HfN (Fm3̄m, no. 225), substitutional zirconium on the hafnium site (ZrHf) by PBEsol on r2SCAN geometries (remark: not checked against measurements) → defect formation energy of dissolved Zr, chemical potentials fixed by bulk Zr and bulk Hf -0.16 eV
MoN (Pnma, no. 62), substitutional iron on the nitrogen site (FeN), rich limits set by the pure elements or spontaneous vacancies, ignoring other compounds by RPBE on r2SCAN geometries (remark: not checked against measurements; the perfect host can distort, which makes this less sure) → solution energy of Fe under Mo-rich conditions, relative to bulk Fe 3.87 eV, solution energy of Fe under N-rich conditions, relative to bulk Fe 4.30 eV
TiSi₂ (Cmcm, no. 63), substitutional calcium on the titanium site (CaTi), rich limits set by the pure elements or spontaneous vacancies, ignoring other compounds by PBEsol on r2SCAN geometries (remark: not checked against measurements) → solution energy of Ca under Ti-rich conditions, relative to bulk Ca 2.44 eV, solution energy of Ca under Si-rich conditions, relative to bulk Ca 0.42 eV
Al₃Sc (Pm3̄m, no. 221), substitutional bismuth on the scandium site (BiSc) by RPBE on r2SCAN geometries (remark: not checked against measurements) → defect formation energy of dissolved Bi, chemical potentials fixed by bulk Bi and bulk Sc 4.45 eV
Ta₂N (P3̄1m, no. 162), V_Ta–He complex, He next to 3 N, including the vacancy's formation, He taken from He gas, removed Ta referred to the pure element by PBEsol on rescaled r2SCAN geometries (remark: not checked against measurements) → energy of solution ΔE_sol (ZPE not included) 3.71 eV, solution energy with zero-point vibrational energy (ZPVE) evaluated at the r2SCAN level 3.80 eV
V2AlC (P63/mmc), Os on C's site by PBEsol on r2SCAN geometries (remark: not checked against measurements) → Os impurity formation energy, referenced to bulk Os and diamond 6.42 eV
interstitial Y in amorphous ZrB₂, relaxed from the largest voids, mean over sites by PBEsol on r2SCAN geometries (remark: not checked against measurements; a learned potential made the glass; the glass settled further at some sites) → insertion energy relative to bulk Y 1.28 eV
Ti₂CN (I4₁/amd, no. 141), fluorine interstitial defect (Fᵢ), most stable site, F takes a site of N and pushes that atom out, F next to 6 Ti and 2 C and 1 N, one N atom moved from its own site to a site of C, host C displaced off the lattice sites, F taken from HF with release of H2 by PBEsol on rescaled r2SCAN geometries (remark: not checked against measurements; the lowest interstitial has a host atom off its site, which may take a high barrier to reach; in the undisturbed crystal it would dissolve less, bind to vacancies much more strongly and perhaps move faster) → energy of solution ΔE_sol (ZPE not included) 3.67 eV, solution energy with zero-point vibrational energy (ZPVE) evaluated at the r2SCAN level 3.62 eV
an extra Ni atom in organosilicate glass (SiCOH) with one methyl group to three Si, charge 0, mean over cells' lowest sites by r2SCAN+rVV10 on r2SCAN geometries (remark: not checked against measurements; the glass is a bond-switching model) → insertion energy relative to bulk Ni 2.97 eV, solution energy relative to a free nickel atom -1.88 eV
a-SiOₓ with x = 1.75 and one extra La atom, charge +3, Fermi level at mid-gap, mean over cells' lowest sites by r²SCAN (remark: not checked against measurements; the glass is a bond-switching model) → insertion energy relative to bulk La 1.99 eV, solution energy relative to a free lanthanum atom -1.94 eV
an extra Mg atom in borophosphosilicate glass with three B and two P to 14 Si, charge 0, mean over cells' lowest sites by r²SCAN (remark: not checked against measurements; the glass is a bond-switching model) → insertion energy relative to bulk Mg -1.77 eV, solution energy relative to a free magnesium atom -3.48 eV
TaN (P6̄2m, no. 189), platinum interstitial defect (Ptᵢ) by r²SCAN (remark: not checked against measurements; may not be converged with the cell's size; it pushes an atom of N off its site) → heat of solution of Pt from bulk platinum 7.78 eV
RuTi (Pm3̄m, no. 221), substitutional nickel on the ruthenium site (NiRu), rich limits set by the pure elements or spontaneous vacancies, ignoring other compounds by PBEsol on r2SCAN geometries (remark: not checked against measurements) → solution energy of Ni under Ru-rich conditions, relative to bulk Ni 1.06 eV, solution energy of Ni under Ti-rich conditions, relative to bulk Ni -0.45 eV
MoP (P6̄m2, no. 187), substitutional osmium on the phosphorus site (OsP), rich limits set by the pure elements or spontaneous vacancies, ignoring other compounds by r²SCAN (remark: not checked against measurements) → solution energy of Os under Mo-rich conditions, relative to bulk Os 3.63 eV, solution energy of Os under P-rich conditions, relative to bulk Os 5.04 eV
NbC (Fm3̄m, no. 225), lithium interstitial defect (Liᵢ) by RPBE on r2SCAN geometries (remark: not checked against measurements; the ideal crystal is unstable in this method) → heat of solution of Li from bulk lithium 3.89 eV
Ir (Fm3̄m, no. 225), substitutional osmium dopant (OsIr) by optB86b-vdW on r2SCAN geometries (remark: not checked against measurements) → heat of solution of Os from bulk osmium -0.01 eV